Calculated properties

* Fm-3m Tl2PtCl6(111) on P63/mmc MoSe2(0001): r²SCAN+rVV10 work of separation 0.352 J/m², shortest distance across 3.67 Å, interface dipole 0.151 eV